First-principles data

O6 Sn1 Sr1 Te1 (P312) / PBEsol / polarization-averaged long-wavelength refractive index: 1.877 / optical birefringence (extraordinary minus ordinary): -0.187
indium arsenate (InAsO4) (Cmcm) / PBEsol / polarization-averaged long-wavelength refractive index: 1.952